compound; space group; system; functional; remark; ionization potential [eV]
CsBi2F7; -; (100) film, about 7 Å thick (on the ordered crystal's own axes), with Cl for the outermost F; HSE; -; 8.04
VCoO4; No. 12; (100) facet, 16.6 Å thick film; LDA; -; 7.71
V2Y2O7; No. 12; (110) facet, 10.7 Å thick film; GGA-PBEsol; -; 3.09
Sn2SrTe3; No. 71; (010) facet, 9.6 Å thick film; GGA-PBEsol; -; 4.16
ordered Mg0.4Cd0.2Zn0.4Te; No. 119; (100) facet, 8.9 Å thick film; HSE; -; 5.92
hafnia (HfO2); -; slab cut parallel to the (100) plane, ca. 7 Å thick; r²SCAN; -; 6.07
CdMg2S3; No. 43; (010) facet, 18.1 Å thick film; HSE; -; 7.01
Rb2VF2Cl4; C2/m; (110) surface, 22.4 Å film; r2SCAN+D3(BJ)-ATM; -; 6.31
α-sodium trioxovanadate(V); -; (001) facet, 11.1 Å thick film; GGA-PBEsol; -; 6.86
Zn2MgO3; No. 20; (110) facet, 8.6 Å thick film; GGA-PBEsol; -; 6.12
AgFeO2; -; (001) film, about 10 Å thick (on the ordered crystal's own axes); HSE; doubtful: the run may have ended in a false, metastable or unconverged electronic or spin state; 5.64
Mg2SrP2; No. 164; (11-20) facet, 8.6 Å thick film; HSE12s; -; 4.68
Cr2TeO6; -; (001) film, about 9 Å thick; HSE12s; -; 8.54
KGeO6I; No. 149; (11-20) facet, 5.0 Å thick film; r2SCAN+rVV10; -; 6.20
BZO (BaZrO3); No. 167; (10-10) facet, 5.1 Å thick film; HSEsol; -; 5.34
ordered Li3As0.5Sb0.5; No. 187; (11-20) facet, 4.5 Å thick film; BLYP; -; 2.83
ordered Hg0.4Zn0.6Te; No. 160; (11-20) facet, 8.8 Å thick film; HSE; -; 5.58
low-temperature orthorhombic sodium cyanide; No. 59; (001) facet, 9.7 Å thick film; HISS; -; 8.78
SnPbTe2; No. 160; (11-20) facet, 8.8 Å thick film; MS2; -; 4.67
ZnBeGe2As4; No. 82; (100) facet, 13.8 Å thick film; r²SCAN; -; 5.30
PbY2Te4; No. 12; (001) facet, 20.4 Å thick film; BEEF-vdW; -; 5.61
ordered In0.2Ga0.8As0.2Sb0.8; No. 44; (100) facet, 6.5 Å thick film; HISS+SOC; -; 5.23
ordered Mg0.5Zn0.5Se; No. 31; (100) facet, 6.1 Å thick film; vdW-DF-cx; -; 5.76
CuNiC4N4; -; C_{N}^{0} in a sheet, 20 atoms per supercell; r²SCAN; -; 6.29
MgB2S4; No. 87; (101) facet, 12.3 Å thick film; HSE; -; 6.77
ScTe4; No. 124; (100) facet, 12.6 Å thick film; r²SCAN; -; 5.31
perovskite VYO3; No. 62; (100) facet, 5.6 Å thick film; HSE; -; 4.79
ordered GaSe0.5S0.5; No. 160; 2D form, number of layers: 1; rev-vdW-DF2; doubtful; 6.12
Zn2AgBO4; No. 121; (100) facet, 4.7 Å thick film; HSE03; -; 7.02
Rb4FrH5; No. 71; (100) facet, 8.5 Å thick film; HISS; -; 3.97
AcCsS2; No. 160; (11-20) facet, 8.8 Å thick film; r2SCAN+rVV10; -; 4.26
MgSnN2; -; (100) film, about 9 Å thick ({10-10} on the underlying hexagonal axes), with Pb for the outermost Sn; HSE12; -; 5.33